First-principles data

interstitial O near the a-HfO2/a-In3GaZn2O8 interface (5.1 Å into the amorphous HfO2 from interface 1, bonded to 3 Hf + 1 O at charge +2, bonded to 3 Hf at charge -2) was studied in r2SCAN meta-GGA (remark: one site in one model; a metastable level in HSE06; the glass itself may hold the carrier; includes a wider rearrangement of the stack; the defect moves or rebonds away from this site; the same calculation in HSE06 missed its lab check), where its (-1/-2) charge transition level above the VBM of amorphous In3GaZn2O8 equals 0.13 eV. near-interface N_O in an a-Al2O3/a-In3GaZn2O8 stack (0.2 Å into the amorphous Al2O3 from interface 1, at a site bonded to 3 Al) was studied in HSE06 hybrid DFT (remark: one site in one model; this method missed its lab check), where its (+1/-1) charge transition level above the VBM of amorphous In3GaZn2O8 equals 1.53 eV, its conduction band minimum of amorphous In3GaZn2O8 minus the (+1/-1) charge transition level equals 0.73 eV, its (+1/-1) charge transition level above the VBM of amorphous Al2O3 equals 1.37 eV and its conduction band minimum of amorphous Al2O3 minus the (+1/-1) charge transition level equals 4.07 eV.